Calculations on Sc₂Zr₂O₇ (space group C2/m) with PBEsol yield a formation energy of -3.4 eV per atom.
With PBEsol, we obtain for As_Ge (site 1 of 3) in ordered Si₀.₅Ge₀.₅ (space group P6̄m2) (1 in 24) (remark: doubtful: the moment doesn't fit the electron count, so bands are partly filled on this k-mesh) a net spin moment of the cell of 0.679 μB and a largest spin moment on one atom of 0.020 μB.
Calculations on a (100) slab of ordered In₀.₂Al₀.₈P₀.₂Sb₀.₈ (space group I4̄) (14.4 Å film) with MACE-MPA-0+D3(BJ) (machine-learned potential) yield a surface energy of 0.9 J/m².
Calculations on a (101) slab of MoCuAl₄ (space group P4/mmm) (16.9 Å film) with r2SCAN yield a surface energy of 1.4 J/m².
Calculations on Sr₂LaF₈ (space group Immm) with PBEsol yield a density of states within about 0.4 eV of the Fermi level of 0.454 states/eV per atom, a shear modulus (Hill average) of 35.11 GPa, a Young's modulus (Hill average) of 90.23 GPa, a Poisson's ratio (Hill average) of 0.285, a longitudinal speed of sound in a polycrystal of 4.754 km/s and a transverse speed of sound in a polycrystal of 2.607 km/s.
Calculations on HfOsP (space group P31m) with r2SCAN yield a density of states within about 0.4 eV of the Fermi level of 0.427 states/eV per atom.
Calculations on the (010) surface of PtPdIn (space group C2/m) (6.2 Å film) with r2SCAN yield a work function of 4.6 eV.
Calculations on a (010) slab of BaPtZn₃ (space group Cmc2₁) (6.0 Å film) with PET-OMAD-S (machine-learned potential) yield a surface energy of 0.5 J/m².
Calculations on a thin (100)-oriented layer of InAl₂P₂As (about 8 Å thick (on the ordered crystal's own axes), with Sb for the outermost As) with TM yield an ionization energy of 4.9 eV.
Calculations on a (001) slab of MnCo₂ (space group Cmcm) (3.9 Å film) with PBEsol+SOC yield a density of states within about 0.2 eV of the Fermi level of 1.462 states/eV per atom, a largest spin moment on one atom of 1.115 μB and a largest orbital moment on one atom, in size of 0.050 μB.
Calculations on Ti_Sc in Heusler ScPd₂Sn (space group Fm3̄m) (1 in 8) with LDA yield a density of states within about 0.4 eV of the Fermi level of 0.491 states/eV per atom.
With vdW-DF3-opt2, we obtain for Ga_B in CaPt₃B (space group P6̄m2) (1 in 6) (remark: doubtful: it includes the strain energy of another functional's geometry) a substitution energy of 0.0 eV.
Calculations on a (100) slab of TiWCu (space group P4/nmm) (7.8 Å film) with r2SCAN+D3(BJ) yield a surface energy of 3.4 J/m².
With PBEsol, we obtain for Ga_Sn (site 4 of 6) in Sn₆Ge₅Si (space group P3m1) (1 in 24) a substitution energy of -0.2 eV.
With rev-vdW-DF2, we obtain for neutral Va_Cl (site 1 of 3) in TlMo₂O₂Cl₇ (space group Pmmn) (24-atom cell) a net spin moment of the cell of 3.001 μB and a largest spin moment on one atom of 0.684 μB.
With PBEsol, we obtain for neutral Va_Ge (4-fold site) in Fe₂Ge₃ (space group P4̄c2) (40-atom cell, Ge-rich) a formation energy of 3.1 eV.
Calculations on Cu3Sn2Bi (space group P63/mmc) with PBEsol yield a bulk modulus of 88 GPa.
With PBEsol+DMFT, we obtain for Al_Ni in wolframite NiWO₄ (1 in 4) (remark: not the ground state) a largest lasting moment of a d shell in the paramagnet of 1.799 μB and a largest instantaneous moment of a d shell of 1.870 μB.
With PBEsol, we obtain for PdAg₂F₅ (space group C2/c) a lowest optical phonon at the zone centre (negative if imaginary) of -42.17 cm⁻¹.
With evGW@r2SCAN, we obtain for Cd_Al in MgAl₂O₄ (space group Cmcm) (1 in 20) a calculated widest gap near the Fermi level of 5.336 eV and a calculated gap between filled and empty levels of 2.585 eV.
With r2SCAN, we obtain for Br_Te in stannite-type Cu₂CdSiTe₄ (1 in 16) a calculated widest gap near the Fermi level of 0.337 eV and a calculated gap between filled and empty levels of 0.337 eV.
With HSE06, we obtain for S_P (site 3 of 8) in ordered In₀.₅Ga₀.₂₅Al₀.₂₅P (space group Pm) (1 in 16) a calculated widest gap near the Fermi level of 1.377 eV and a calculated gap between filled and empty levels of 0.000 eV. In experiments on undoped In0.5Ga0.25Al0.25P (alloy, F-43m), the band gap is 2.25 eV (disordered alloy, at direct-indirect crossover composition).
With HSE06, we obtain for kesterite-type Cu₂ZnSiS₄ a calculated band gap of 3.0 eV. In the lab, Cu2ZnSiS4 (orthorhombic, wurtzite-derived, Pmn21) shows a band gap of 2.94 eV.
With LDA, we obtain for C_B in CaYB₂O₆ (space group R3̄) (1 in 8) a density of states within about 0.4 eV of the Fermi level of 0.469 states/eV per atom.